First-principles data

Q: What does rev-vdW-DF2 give for a Vac_Hf (q = 0) center (site 1 of 2) in Hf3Zr2C4N in R-3m (vs. pure elements, 30 atoms/cell) (remark: doubtful: it includes the strain energy of another functional's geometry)?
A: The formation energy is 9.47 eV.

Q: What does DFT (LDA) give for Cr3Pd in Pm-3n (remark: doubtful: it includes the strain energy of another functional's geometry)?
A: The formation energy is 0.20 eV per atom.

Task: estimate the DFT (LDA) result for ZrTi2N4 in Cmcm.
Answer: density of states within about 0.4 eV of the Fermi level 0.104 states/eV per atom

Q: What does WC give for an AgAt(110) slab in F-43m (14.1 Å thick layer) (remark: doubtful: the cells may differ in a second way, such as a distortion that only some of them made, so their differences needn't come from the stated change)?
A: The ionization energy is 5.48 eV.

Q: What does PET-OMAD-S+D3(BJ) (machine-learned potential) give for an atomically thin sheet of SiSTe in P21/c (1L nanosheet)?
A: The formation energy is -0.24 eV per atom.

Task: estimate the DFT-PBEsol result for YScPd4Cu2 in Cmmm.
Answer: theoretical band gap 0.00 eV

Q: What does optB88-vdW give for a Vac_Ta (q = 0) center (site 3 of 3) in TiTa3NbC5 in Cm (vs. pure elements, 30 atoms/cell) (remark: doubtful: it includes the strain energy of another functional's geometry)?
A: The formation energy is 4.60 eV.

Q: What does DFT-HSE06 give for an In_Sn center in Cu10Sn3 in P63/m (sublattice concentration 1/6) (remark: doubtful: it includes the strain energy of another functional's geometry)?
A: The substitution energy is -0.18 eV.

Q: What does DFT-HSE06 give for a neutral O vacancy (4-fold site) in SrAuO2 in C2/m (24-atom cell, from the pure elements) (remark: doubtful: it includes the strain energy of another functional's geometry)?
A: The formation energy is 1.85 eV.

Q: What does DFT-HSE06 give for a Vac_Cu (q = 0) center (site 2 of 2) in PtCuAl in P-3m1 (vs. pure elements, 36 atoms/cell) (remark: doubtful: it includes the strain energy of another functional's geometry)?
A: The formation energy is 0.14 eV.

Q: What does DFT-PBEsol give for a neutral Rh interstitial in KNiRhCl6 in P312 (27-atom cell)?
A: The net spin moment of the cell is 5 μB and the largest spin moment on one atom is 1.402 μB.

Task: estimate the r²SCAN0+SOC result for P substituting for Al in rhombohedral BiAlO3 in R3c (25% P).
Answer: theoretical widest gap near the Fermi level 4.002 eV and theoretical gap between filled and empty levels 4.002 eV